Calculated properties

compound  space group  method  calculated band gap by ACBN0 [eV]  experiment
ZnInGaO₄ (IGZO)  #160  PBEsol with ACBN0's U's  2.98  ZnInGaO4 (R-3m): band gap = 3.5 eV (single crystal)
wurtzite-derived orthorhombic zinc tin nitride  #33  PBEsol with ACBN0's U's  1.58  -
magnesium aluminum oxide spinel  -  PBEsol with ACBN0's U's  8.78  -